First-principles data

At the PBEsol level, K2MnI5Cl (I4mm, No. 107) (remark: doubtful: the cell and its end members may not have kept one structure) shows a mixing enthalpy with respect to Fm-3m K2MnCl6 and Fm-3m K2MnI6 of 7.606 meV/atom.